amorphous Ga-Zn-O with Ga:Zn = 1:1, O atom (bonded to 4 Zn; 2.62 Å from the defect) at an O vacancy holding one H (charge -1; as H on metal; the missing O was bonded to 1 Ga and 3 Zn; nearest metals Zn at 1.7 Å, Ga at 1.7 Å, Zn at 1.8 Å, Zn at 2.1 Å and Zn at 3.7 Å)
functional: HSE06 on r²SCAN geometries
remark: such values missed their lab check; a learned potential made the glass; it may ionize in a larger cell; metals trap two of the electrons; the sign means little, as η is near 1
C_Q(¹⁷O): 2.20 MHz

In-Ga-Zn oxide (amorphous, 10:1:1 metal atomic ratio), O atom (bonded to 2 In, 1 Ga and 1 Zn; 3.61 Å from the defect) at interstitial H (charge -1; as H on metal; nearest metals Ga at 1.6 Å, In at 2.9 Å, In at 3.1 Å, Zn at 3.2 Å and In at 3.3 Å)
functional: LAK on r²SCAN geometries
remark: such values missed their lab check; a learned potential made the glass; the structure isn't a minimum in HSE06; usually not the lowest form at this charge
C_Q(¹⁷O): 1.27 MHz